Compound; Space group; System; Theory; Remark; Result
orthorhombic ScGe₂ (scandium digermanide); Cmcm, #63; 600 K; DFT (r2SCAN); "metallic, and in good metals electrons carry most of the heat; by r2SCAN, their part is 38 W/(m K) at 300 K; the lattice part leaves out scattering by electrons, so may be too high"; "κ_lat (a axis) 3.7 W/(m·K); lattice thermal conductivity along the b axis 1.9 W/(m·K); κph ∥ c 4.3 W/(m·K)"
orthorhombic BaMgSnSb₂; Cmc2₁, #36; 300 K; r²SCAN+rVV10; "metallic, and in good metals electrons carry most of the heat; the lattice part leaves out scattering by electrons, so may be too high"; "κ_lat (a axis) 1.5 W/(m·K); lattice thermal conductivity along the b axis 1.2 W/(m·K); κph ∥ c 0.87 W/(m·K)"
tetragonal Cr₂TiO₄; I4₁/amd, #141; 300 K; r²SCAN+U; -; "lattice thermal conductivity 8.3 W/(m·K); κL (isotopically pure) 8.3 W/(m·K); κL at 100 nm grain size 6.4 W/(m·K); lattice thermal diffusivity (D_lat) 3.2 mm²/s; constant-volume heat capacity 2.57 MJ/(m³ K); Cv-weighted anharmonic phonon linewidth as % of frequency 1.7"
K2CaThSe4; P2/m; at 300 K; r²SCAN+rVV10; -; "lattice thermal conductivity 2.7 W/(m·K); κL (isotopically pure) 2.7 W/(m·K); κL at 100 nm grain size 2.0 W/(m·K); lattice thermal diffusivity (D_lat) 2.0 mm²/s; constant-volume heat capacity 1.32 MJ/(m³ K); Cv-weighted anharmonic phonon linewidth as % of frequency 1.4"
tetragonal RbMgP; P4/nmm, #129; 300 K; r²SCAN+rVV10; -; "lattice thermal conductivity 4.0 W/(m·K); κL (isotopically pure) 4.1 W/(m·K); κL at 100 nm grain size 2.8 W/(m·K); lattice thermal diffusivity (D_lat) 2.8 mm²/s; constant-volume heat capacity 1.46 MJ/(m³ K); Cv-weighted anharmonic phonon linewidth as % of frequency 1.7"
tetragonal BaLa₂MnS₅; I4/mcm, #140; 300 K; DFT (r2SCAN); -; "κ_lat (a axis) 1.3 W/(m·K); lattice thermal conductivity along the b axis 1.3 W/(m·K); κph ∥ c 1.2 W/(m·K)"
tetragonal CuBe₂GaSe₄; I-42m, #121; 300 K; DFT (r2SCAN); -; "κ_lat (a axis) 18 W/(m·K); lattice thermal conductivity along the b axis 18 W/(m·K); κph ∥ c 15 W/(m·K)"
TlHoTe2; R-3m; at 300 K; r²SCAN+rVV10; -; "κ_lat (a axis) 1.4 W/(m·K); lattice thermal conductivity along the b axis 1.4 W/(m·K); κph ∥ c 1.2 W/(m·K)"
orthorhombic NiMn₂O₄ (nickel manganite); Imma, #74; 600 K; r²SCAN+U; -; "κ_lat (a axis) 10 W/(m·K); lattice thermal conductivity along the b axis 8.1 W/(m·K); κph ∥ c 8.2 W/(m·K)"
Ga4SnO7; Pmn21; at 600 K; DFT (r2SCAN); -; "lattice thermal conductivity 1.8 W/(m·K); κL (isotopically pure) 1.9 W/(m·K); κL at 100 nm grain size 1.5 W/(m·K); lattice thermal diffusivity (D_lat) 0.71 mm²/s; constant-volume heat capacity 2.61 MJ/(m³ K); Cv-weighted anharmonic phonon linewidth as % of frequency 4.4"
orthorhombic FeSeS; Pmn2₁, #31; 300 K; DFT (r2SCAN); -; "lattice thermal conductivity 29 W/(m·K); κL (isotopically pure) 32 W/(m·K); κL at 100 nm grain size 17 W/(m·K); lattice thermal diffusivity (D_lat) 12 mm²/s; constant-volume heat capacity 2.40 MJ/(m³ K); Cv-weighted anharmonic phonon linewidth as % of frequency 0.24"
inverse spinel MgGa2O4; Imma; at 600 K; DFT (r2SCAN); -; "κ_lat (a axis) 14 W/(m·K); lattice thermal conductivity along the b axis 13 W/(m·K); κph ∥ c 12 W/(m·K)"
orthorhombic Sm₂SiO₄Te; Pbcm, #57; 600 K; DFT (r2SCAN); -; "κ_lat (a axis) 1.5 W/(m·K); lattice thermal conductivity along the b axis 1.8 W/(m·K); κph ∥ c 1.2 W/(m·K)"
monoclinic SrCa₅O₆; C2/m, #12; 300 K; DFT (r2SCAN); -; "κ_lat (a axis) 9.2 W/(m·K); lattice thermal conductivity along the b axis 8.2 W/(m·K); κph ∥ c 9.5 W/(m·K)"
NbBr4; C2/m; at 600 K; r²SCAN+rVV10; -; "lattice thermal conductivity 0.89 W/(m·K); κL (isotopically pure) 0.89 W/(m·K); κL at 100 nm grain size 0.80 W/(m·K); lattice thermal diffusivity (D_lat) 0.62 mm²/s; constant-volume heat capacity 1.43 MJ/(m³ K); Cv-weighted anharmonic phonon linewidth as % of frequency 5.2"
monoclinic SrAuScS₃; P2₁/m, #11; 300 K; DFT (r2SCAN); "metallic, and in good metals electrons carry most of the heat; the lattice part leaves out scattering by electrons, so may be too high"; "κ_lat (a axis) 1.1 W/(m·K); lattice thermal conductivity along the b axis 4.2 W/(m·K); κph ∥ c 0.90 W/(m·K)"
monoclinic CuFeAsO₆; C2/c, #15; 300 K; r²SCAN+U; -; "lattice thermal conductivity 12 W/(m·K); κL (isotopically pure) 12 W/(m·K); κL at 100 nm grain size 8.0 W/(m·K); lattice thermal diffusivity (D_lat) 4.1 mm²/s; constant-volume heat capacity 3.02 MJ/(m³ K); Cv-weighted anharmonic phonon linewidth as % of frequency 1.1"
CdInSbSe; R3m; at 300 K; r²SCAN+rVV10; -; "κ_lat (a axis) 6.1 W/(m·K); lattice thermal conductivity along the b axis 6.1 W/(m·K); κph ∥ c 5.7 W/(m·K)"
orthorhombic chromium orthovanadate; Cmcm, #63; 600 K; r²SCAN+U; -; "κ_lat (a axis) 13 W/(m·K); lattice thermal conductivity along the b axis 12 W/(m·K); κph ∥ c 13 W/(m·K)"
La2Cu2O5; P42/m; at 300 K; DFT (r2SCAN); -; "κ_lat (a axis) 6.5 W/(m·K); lattice thermal conductivity along the b axis 6.5 W/(m·K); κph ∥ c 7.1 W/(m·K)"
trigonal WMo₃Te₂Se₂S₄; P3m1, #156; 600 K; r²SCAN+rVV10; "metallic, and in good metals electrons carry most of the heat; the lattice part leaves out scattering by electrons, so may be too high"; "κ_lat (a axis) 29 W/(m·K); lattice thermal conductivity along the b axis 29 W/(m·K); κph ∥ c 0.46 W/(m·K)"
SrMoSbO6; P-31c; at 600 K; r²SCAN+U; -; "κ_lat (a axis) 2.1 W/(m·K); lattice thermal conductivity along the b axis 2.1 W/(m·K); κph ∥ c 1.2 W/(m·K)"
Tb2Cu(SO4)2(TeO3)2; P-1; at 300 K; DFT (r2SCAN); -; "κ_lat (a axis) 2.7 W/(m·K); lattice thermal conductivity along the b axis 1.9 W/(m·K); κph ∥ c 2.0 W/(m·K)"
orthorhombic Ba₄TeS₃; Cmmm, #65; 600 K; r²SCAN+rVV10; -; "lattice thermal conductivity 1.4 W/(m·K); κL (isotopically pure) 1.4 W/(m·K); κL at 100 nm grain size 1.0 W/(m·K); lattice thermal diffusivity (D_lat) 1.2 mm²/s; constant-volume heat capacity 1.17 MJ/(m³ K); Cv-weighted anharmonic phonon linewidth as % of frequency 7.9"
monoclinic SrSnSiO₅; C2/c, #15; 600 K; DFT (r2SCAN); -; "lattice thermal conductivity 1.7 W/(m·K); κL (isotopically pure) 1.7 W/(m·K); κL at 100 nm grain size 1.5 W/(m·K); lattice thermal diffusivity (D_lat) 0.57 mm²/s; constant-volume heat capacity 2.88 MJ/(m³ K); Cv-weighted anharmonic phonon linewidth as % of frequency 6.5"
monoclinic ZnIn₂Te₂Se₂; C2, #5; 600 K; r²SCAN+rVV10; -; "κ_lat (a axis) 2.2 W/(m·K); lattice thermal conductivity along the b axis 1.8 W/(m·K); κph ∥ c 1.9 W/(m·K)"
rorisite (calcium chloride fluoride); P4/nmm, #129; 300 K; DFT (r2SCAN); -; "κ_lat (a axis) 4.5 W/(m·K); lattice thermal conductivity along the b axis 4.5 W/(m·K); κph ∥ c 2.0 W/(m·K)"
CrPSe3S; C2/m; at 600 K; r²SCAN+rVV10; -; "κ_lat (a axis) 4.1 W/(m·K); lattice thermal conductivity along the b axis 2.7 W/(m·K); κph ∥ c 0.70 W/(m·K)"
orthorhombic Ge₂SeS; Pmc2₁, #26; 600 K; r²SCAN+rVV10; -; "κ_lat (a axis) 4.4 W/(m·K); lattice thermal conductivity along the b axis 1.6 W/(m·K); κph ∥ c 0.80 W/(m·K)"
Mg2Co3O8; P-1; at 600 K; r²SCAN+U; -; "lattice thermal conductivity 8.5 W/(m·K); κL (isotopically pure) 8.5 W/(m·K); κL at 100 nm grain size 6.5 W/(m·K); lattice thermal diffusivity (D_lat) 2.2 mm²/s; constant-volume heat capacity 3.87 MJ/(m³ K); Cv-weighted anharmonic phonon linewidth as % of frequency 2.2"
monoclinic BaMnP₂O₇; P2₁/c, #14; 600 K; r²SCAN+U; -; "κ_lat (a axis) 0.99 W/(m·K); lattice thermal conductivity along the b axis 1.1 W/(m·K); κph ∥ c 0.77 W/(m·K)"
monoclinic Ba₂Cu(PO₄)₂; C2/m, #12; 600 K; DFT (r2SCAN); -; "lattice thermal conductivity 1.5 W/(m·K); κL (isotopically pure) 1.5 W/(m·K); κL at 100 nm grain size 1.3 W/(m·K); lattice thermal diffusivity (D_lat) 0.65 mm²/s; constant-volume heat capacity 2.28 MJ/(m³ K); Cv-weighted anharmonic phonon linewidth as % of frequency 5.9"